DFT results

Q: What does r2SCAN, against HSE06's band edges give for N vacancy in Ga3SiCN3 (space group Pm)?
A: The donor energy level below the bottom of the conduction band is 1.03 eV, the energy of the defect's acceptor level (E$_{VBM}$ = 0) is 3.07 eV and the distance of the deepest charge transition level from the closer band edge is 1.03 eV.

Task: estimate the r2SCAN+rVV10, against HSE06's band edges result for carbon at an interstitial site (C$_{\mathrm{i}}$) in Sb$_8$Se$_3$S$_9$ (space group P$\bar{1}$, No. 2).
Answer: donor energy level below the bottom of the conduction band 0.74 eV and distance of the deepest charge transition level from the closer band edge 0.76 eV

Task: estimate the r2SCAN, against HSE06's band edges result for arsenic at an interstitial site (As$_{\mathrm{i}}$) in Sc$_3$Ga$_5$O$_{12}$ (space group Ia$\bar{3}$d, No. 230).
Answer: donor energy level below the bottom of the conduction band 1.93 eV, energy of the defect's acceptor level (E$_{VBM}$ = 0) 3.52 eV and distance of the deepest charge transition level from the closer band edge 2.22 eV

Q: What does a hydrogen-like model (on r2SCAN's band mass) give for phosphorus at an interstitial site (P$_{\mathrm{i}}$) in In$_4$Sn$_3$O$_{12}$ (space group P$\bar{1}$, No. 2) (remark: a hydrogen-like estimate)?
A: The donor energy level below the bottom of the conduction band is 0.01 eV and the distance of the deepest charge transition level from the closer band edge is 0.25 eV.